Computed values

SnMoTi [I4/mmm], neutral tin-site vacancy, calculated in a cell of 30 atoms
functional: DFT (PBEsol)
mean density of states in a window of roughly ±0.4 eV centred on EF: 0.823 states/eV per atom